According to r²SCAN on HSE06 geometries, Si on B's site next to interstitial H in h-BN in P63/mmc (at the measured lattice, charge +1, spin 1/2, about Cs symmetry) (remark: this charge is never the stable one) has a total boron spin population of 0.08 electrons, a total hydrogen spin population of 0.02 electrons, a total nitrogen spin population of 0.32 electrons and a total silicon spin population of 0.58 electrons.